Task: estimate the rev-vdW-DF2 result for the reaction Al(CH$_{3}$)$_{3}$* + TiCl$_{4}$* → Al(CH$_{3}$)$_{3}$Cl* + TiCl$_{3}$* on the Al-terminated Al$_{3}$Ti(110) surface (remark: further bonds break past the saddle).
Answer: stretched Ti-Cl bond length in the TS geometry (bond breaking) 3.42 angstrom, d(Al–Cl) at the transition state for the incipient bond 3.46 angstrom, abs(ν$_{imag}$) at the TS, rigid slab 63 cm⁻¹, net adsorbate charge at the transition state from Bader analysis -2.13 e and zero-point vibrational energy correction to the forward reaction barrier -0.02 eV

Task: estimate the LDA on r²SCAN+rVV10 geometries result for a free-standing (101) slab of polar orthorhombic (Pca21) HfO$_{2}$ with 8 cation layers (polar axis ∥ c, HCl coverage of 3 per 36 Å² cell on each face, face signs from as-cut P) (remark: not checked against measurements; the film left that phase as it relaxed, and what it became depends on the search).
Answer: slab energy in excess of the bulk crystal and free HCl at 0 K, divided by the total area of both surfaces -0.280 J m⁻², excess energy over the bulk monoclinic (P21/c) polymorph and free HCl molecules at 0 K -30.8 meV per cation and integral adsorption energy per HCl, starting from the uncovered film (negative for exothermic uptake) -1.882 eV

Q: What does ωB97M-V/C-PCM//B3LYP-D4 give for the aqueous cleavage of the Si-H bond of Si(OSiH3)3-H (a cluster model of silicon's native oxide) by HF with HCl (explicit solvation by 3 extra waters, 1 molar etchant in preassociated form, associative channel) (remark: this method missed its lab check)?
A: The overall free-energy barrier ΔG‡ (25 °C, largest climb from the reactants or any earlier minimum) is 93.9 kJ/mol and the log10(k$_{Eyring}$/s⁻¹) per bond at 25 °C with 1 mol/L pre-associated etchant is -3.7.

Task: estimate the rev-vdW-DF2 result for the MoO$_{2}$(CH$_{3}$)Br adsorbate on Mo(110) (remark: this method missed its lab check).
Answer: ΔE$_{f}$ (vs. Mo(s), HBr(g), CH$_{4}$(g), H$_{2}$O(g), H$_{2}$(g)) -3.85 eV

Task: estimate the PBEsol ΔSCF on r²SCAN+rVV10 geometries result for a surface Ru atom (bonded to H and 9 Ru; 1.2 Å below the adsorbate-free surface's top heavy atom; one of 2 alike) beside reacted GaEt3 (split into C4H10Ga (on Ru) and C2H5 (on Ru)) on Ru(0001) surface with a 1/4 ML p(2×2) oxygen adlayer in hcp hollow sites (surface coverage 0.99 nm⁻²) (remark: its lab check passed, but had no case like this; other products may be lower).
Answer: Ru 3d5/2 BE (vs. E$_{F}$, one-point calibration to experiment) 279.63 eV and binding energy offset of the ruthenium 3d5/2 photoemission peak from the substrate's own peak -0.37 eV

Task: estimate the r²SCAN with semicore states result for a Zn atom (bonded to 4 O at 1.91 to 2.17 Å) in InGaZnO$_{4}$ in the amorphous phase (quenched structure 4, no defects) (remark: such values missed their lab check; a learned potential made the glass; the sign means little, as η is near 1).
Answer: ⁶⁷Zn quadrupolar coupling constant C_Q -20.9 MHz

Q: What does B2GP-PLYP-D3(BJ)//ωB97X-D3(BJ) give for gaseous HfCp(NMe2)2⁻ (singlet, anion of: (cyclopentadienyl)bis(dimethylamido)hafnium) (remark: more diffuse functions might bind the anion more; the ion is at best metastable)?
A: The singlet–triplet splitting ΔE$_{ST}$ (triplet minus singlet, no ZPE) is 0.54 eV.

Task: estimate the PBE0-D3(BJ) result for the gas-phase reaction Al(CH3CH(CH2)CH3)2(MeCp) → Al(MeCp) + CH3CH(CH3)CH2CH2CH(CH3)CH3 (remark: not checked against measurements).
Answer: ΔH$_{rxn}$ at 298 K 35.8 kJ/mol and reaction entropy at 298 K and 1 bar 165 J/(mol K)

Task: estimate the HSE06-D3//r²SCAN+rVV10 result for Me2S2 adsorbed on α-cristobalite SiO2(101) with 4.9 single silanols per nm² (coverage 0.61 per nm², intact) (remark: the same calculation in r2SCAN+rVV10 missed its lab check).
Answer: electronic adsorption energy ΔE$_{ads}$, exothermic negative -0.64 eV

Task: estimate the ωB97M-V//ωB97X-D3(BJ) result for the gas-phase DEA reaction PbBr$_{2}$ + e⁻ → PbBr + Br⁻ (remark: not checked against measurements).
Answer: 0 K thermochemical limit for the reaction -0.45 eV

Q: What does PBEsol on r²SCAN geometries give for interstitial Cd in organosilicate glass (SiCOH) with a CH3/Si ratio of 2/3 (defect charge +1, E$_{F}$ at mid-gap, mean over cells (lowest-energy site in each)) (remark: not checked against measurements; the glass is a bond-switching model)?
A: The formation energy with μ_Cd = E(bulk Cd) is 2.32 eV and the E$_{sol}$ vs. isolated Cd atom is 1.12 eV.

Task: estimate the rev-vdW-DF2 result for Zn-doped Ir(111) (one substitutional dopant, site 4.4 Å below the surface) (remark: this method missed its lab check on pure metals).
Answer: ΔE$_{sub}$ (Zn from Zn(s), Ir to Ir(s)) 0.19 eV

Task: estimate the r²SCAN+rVV10//rev-vdW-DF2 result for dissociation of adsorbed SiH$_{2}$F into SiH$_{2}$* and F* on Si-terminated C54 TiSi$_{2}$(111) (remark: the same calculation in rev-vdW-DF2 missed its lab check).
Answer: energy barrier for the surface reaction from the adsorbed initial state 0.40 eV

Task: estimate the binary-encounter-Bethe (BEB) theory on Hartree-Fock orbitals with an ωB97M-V threshold result for gaseous GaCl2(dmae) (name: dichloro(2-dimethylaminoethoxo)gallium) (remark: not checked against measurements).
Answer: total cross section for ionization by electron impact at 10 eV 0.0291 Å², total cross section for ionization by electron impact at 12 eV 0.292 Å², total cross section for ionization by electron impact at 15 eV 2.11 Å², total cross section for ionization by electron impact at 20 eV 6.46 Å², total cross section for ionization by electron impact at 30 eV 13.4 Å² and total cross section for ionization by electron impact at 50 eV 19.6 Å²

Q: What does RPBE give for OH(ads) on bare β-phase Mo$_{2}$N(001) (adsorbed as the whole molecule, 0.69 per square nanometre) (remark: the surface is metastable, as it has a lower form)?
A: The shortest O-Mo bond length between adsorbate and surface is 1.98 angstrom.

Q: What does harmonic transition-state theory on optB88-vdW//rev-vdW-DF2 give for Ta(CH3)3Cl2* + AlCl2* -> Ta(CH3)3Cl* + AlCl3* on Al-terminated Al3Ta (110) (remark: the same calculation in rev-vdW-DF2 missed its lab check on barriers; the barrier may be too low, as DFT didn't follow the whole path; no saddle, as the path falls straight to the products)?
A: The 300 °C reverse rate constant per site at unit coverages, log10(k/s⁻¹) is -7.8.

Q: What does r²SCAN+rVV10//rev-vdW-DF2 give for the reaction SiH3Cl* → SiH3* + Cl* on Si-terminated hexagonal MoSi2(10-11) (remark: the same calculation in rev-vdW-DF2 missed its lab check; the saddle is mainly another motion than the bond's breaking; further bonds break past the saddle)?
A: The energy barrier for the surface reaction from the adsorbed initial state is 0.22 eV and the transition-state energy relative to the gas-phase reactant is -0.12 eV.

Task: estimate the optB88-vdW//rev-vdW-DF2 result for the reaction CH3CH2CHCH2* → CH3CHCHCH2* + H* on Rh(111) (remark: the same calculation in rev-vdW-DF2 missed its lab check).
Answer: energy barrier for the surface reaction from the adsorbed initial state 0.30 eV and transition-state energy relative to the gas-phase reactant -0.98 eV

Q: What does r²SCAN+rVV10 give for a CuInP2S6-type monolayer of CuInP2Se6 (lowest form kept from a search in a 1×2 cell, on the polar form's lattice, space group P21) (remark: not checked against measurements; only roughly relaxed, and may have returned to the polar or another known form)?
A: The energy difference ΔE vs. the polar structure is 20 meV per 10-atom cell, the magnitude of the electrostatic potential step across it is 0.000 V and the thickness between the outermost atomic planes is 4.02 angstrom.

Task: estimate the r²SCAN+rVV10 result for Nb_Mo point defect in suspended monolayer 2H-MoSe$_{2}$ (remark: depends on the cell's size; such values missed their lab check).
Answer: (0/1+) CTL above the VBM -0.25 eV, (0/1+) CTL below the CBM 1.82 eV and CTL (+1/0) w.r.t. vacuum -5.83 eV

Task: estimate the DD-RSH-CAM result for Ta in an interstitial position (Ta$_\text{i}$) in t-tellurium (remark: an unsure finite-size correction; a lower state may be missing; spin-orbit coupling matters here, and is left out; less sure for a partly filled d or f shell; a charge may not be stable; this method missed its lab check).
Answer: (1-/0) CTL above the VBM 0.38 eV and (1-/0) CTL below the CBM 0.06 eV

Q: What does LDA give for antipolar Pbca ZrO$_{2}$ co-doped with 12.5% Y and 6.25% Si on the cation sublattice and charge-compensated by 3.12% vacancies on the O sublattice (fully relaxed Zr$_{26}$Y$_{4}$Si$_{2}$O$_{62}$ supercell, one special quasi-random structure) (remark: not checked against measurements)?
A: The ΔE relative to the polar Pca2_1 phase is 9.8 meV per formula unit.

Task: estimate the GGA-PBEsol result for Ni$_{2}$YGe$_{2}$ (space group I4/mmm) (remark: not checked against measurements).
Answer: spin-summed Fermi surface area 28.1 Å⁻², Fermi velocity averaged over the Fermi surface 5.21 ×10⁵ m/s and density of states at the Fermi level 0.646 states/(eV atom)

Q: What does r²SCAN+rVV10//rev-vdW-DF2 give for Al(N(CH$_{3}$)$_{2}$)2Cl* dissociation to Al(N(CH$_{3}$)$_{2}$)Cl* + N(CH$_{3}$)$_{2}$* on the Al/Co termination of CoAl(110) (remark: this method puts whole depositions too far uphill; the slab's lower magnetic state isn't used)?
A: The ΔE$_{rxn}$ (species adsorbed separately) is -0.12 eV.

Task: estimate the a collision-limit estimate on CCSD(T)//PBE0-D3(BJ) result for the gas-phase reaction ZrCl2(OH)2 → ZrCl(OH)2 + Cl (remark: not checked against measurements).
Answer: upper bound on log10(k∞/s⁻¹) at 200 °C -36.7, upper bound on log10(k∞/s⁻¹) at 300 °C -27.5 and upper bound on log10(k∞/s⁻¹) at 400 °C -20.9

Q: What does ωB97M-V/SMD//B3LYP-D4 give for the first intermediate in the aqueous cleavage of the Si-N bond of Si(NH2)2F-NHSiH3 (a cluster model of silicon nitride) by acetic acid (3 further explicit waters, etchant at 1 mol/L, associative path; at this point: adduct)?
A: The WBI of the Si–N bond to the leaving group is 0.80, the IAO net charge q(Si) of the central atom is 1.82 e, the IAO charge on the leaving N is -1.18 e and the Wiberg bond index (WBI) for the new Si-O bond is 0.45.

Task: estimate the optB88-vdW//r²SCAN+rVV10 result for the reaction [C2H5O]* + MoOCl4 → Cl* + [C2H5O]MoOCl3 at a full inhibitor layer of ethanol (bound by EtOH + OH* → C2H5O* + H2O; 5.4 per nm²), less one molecule per cell, on amorphous Al2O3 with 7.2 OH per nm² (1.11 nm² cell) (remark: not checked against measurements; in the adsorbed product the ligand only bridges to the surface; one patch of a glass that a learned potential made; the slab has a lower form).
Answer: adsorbed-product state energy with respect to the isolated reactants -0.75 eV

Q: What does r²SCAN+rVV10 give for the etch step CF3I(g) → CF3 (on 1 O and 1 Ti) + I (on 1 Ti) (CF3I breaking its C-I bond) on pristine rutile TiO$_{2}$(110) (periodic surface cell, 1.15 nm² in area) (remark: sensitive to the slab's thickness)?
A: The iodine-carbon distance in the transition-state geometry, for the bond that breaks is 3.03 angstrom and the lower bound on the imaginary-mode wavenumber of the transition state is 239 cm⁻¹.

Q: What does r²SCAN+rVV10 give for wurtzite AlN with Lu on 33.3% of the cation sites (stress-free, one quasi-random Al32Lu16N48 cell, single domain) (remark: not checked against measurements)?
A: The e33 is 2.16 C/m², the e31 is -0.74 C/m², the e15 is -0.31 C/m² and the effective e$_{31}$ of a clamped film is -1.95 C/m².

Task: estimate the r²SCAN+rVV10//rev-vdW-DF2 result for Ti/TiN(100) adlayer system with atomic Ti on the mixed N/Ti termination (slab area 1.07 × 10⁻¹⁴ cm² per cell) (remark: not checked against measurements; lies above a mixture of thinner and denser layers in rev-vdW-DF2).
Answer: mean formation energy per adsorbate at 3.7 per nm², against Ti(s) 0.93 eV and mean formation energy per adsorbate at 5.6 per nm², against Ti(s) 0.72 eV

Q: What does r²SCAN+rVV10 give for a free-standing (001) slab of polar orthorhombic (Pca21) Hf$_{0.5}$Zr$_{0.5}$O$_{2}$ with 6 cation layers (polarization along the c axis, alternating Hf/Zr layers, OH⁻ added to the positive side and H⁺ to the negative side, 1 of each per 26 Å² surface cell) (remark: not checked against measurements)?
A: The diagonal component of the surface stress tensor along the 5.04 Å cell edge (tension positive) is 2.11 N/m, the surface stress perpendicular to the 5.04 Å cell edge (tensile positive) is -0.56 N/m and the absolute in-plane shear surface stress parallel to the 5.04 Å cell edge is 2.49 N/m.

Q: What does PBE0-D3(BJ)/SMD//B3LYP-D4 with no outer waters give for the aqueous conversion of [VO2(C2H4NO2)(H2O)] (distorted trigonal bipyramidal, singlet, ligand bound by 1 amine N and 1 carboxyl O) to [VO2(C2H4NO2)(H2O)2] (octahedral, singlet, ligand bound by 1 amine N and 1 carboxyl O) (balanced by liquid water; ligand, in any protonation state: glycinate) (remark: not checked against measurements)?
A: The ΔG° at 25 °C is 18.8 kJ/mol.